{"compound": "amorphous SiO2 with 4.1 OH per nm²", "system": "reaction O-H* + Mo(PhEt)2 → O-Mo(PhEt)(PhEt·H)* (Mo(PhEt)2 = bis(ethylbenzene)molybdenum) at a full inhibitor layer of acetic acid (bound by AcOH + OH* → C2H3O2* + H2O; 3.4 per nm²), 1.45 nm² cell, gas at 10 Pa", "method": "transition-state theory on r²SCAN+rVV10", "remark": "not checked against measurements; a spectator ligand has slipped on or left its metal; one patch of a glass that a learned potential made; the slab has a lower form; with estimated vibrations", "log10 of the prefactor of the reaction from the adsorbed state in s⁻¹ (250 °C)": 12.7, "log10 of the rate constant of the reaction from the adsorbed state in s⁻¹ (250 °C)": -6.5}
{"compound": "bare Ru(0001) slab", "system": "reaction RuCpEt(CO)2 → C9H9O2Ru* + H* (by C-H scission; RuCpEt(CO)2 = dicarbonyl(cyclopentadienyl)(ethyl)ruthenium) at a full inhibitor layer of (dimethylamino)trimethylsilane (bound by SiMe3(NMe2) → SiC5H14N* + ½ H2; 1.9 per nm²), 10 Pa gas pressure, 1.57 nm² cell", "method": "transition-state theory on r²SCAN+rVV10", "remark": "not checked against measurements; an unconfirmed saddle; the inhibitors move aside, over an unknown barrier; with estimated vibrations", "log10 of the prefactor of the reaction from the adsorbed state in s⁻¹ (250 °C)": 11.0, "log10 of the rate constant of the reaction from the adsorbed state in s⁻¹ (250 °C)": 4.8}